First-principles data

formula  space group  case  method  remark  hole effective mass (harmonic mean over directions) [m₀]
cubic CaTiO₃  -  -  rSCAN  doubtful  1.147
cubic NaI  Pm3̄m  -  DFT-PBE  -  0.781
HfTiO4  P-4m2  at 6 GPa  DFT-r2SCAN  doubtful  1.180
monoclinic AlCl₃  C2/m  at 2 GPa  PBE+D3(BJ)  -  1.381